First-principles data

Formula & System & Theory & Remark & Result \\
\hline
NH3 adsorbed on bare RuO2(110) & coverage 0.85 per nm², intact & r2SCAN+rVV10 & the slab's magnetism is unchecked; the slab's magnetism is probably much exaggerated & shortest bond from adsorbate N to surface Ru 2.14 Å; shortest hydrogen bond (N-H···O, from the adsorbate's H to the acceptor) 2.28 Å; largest change in N-H bond length on adsorption 0.008 Å \\
N$_{2}$H$_{4}$ on clean Ru(0001) & coverage 0.99 per nm², intact & rev-vdW-DF2 & - & shortest bond from adsorbate N to surface Ru 2.19 Å \\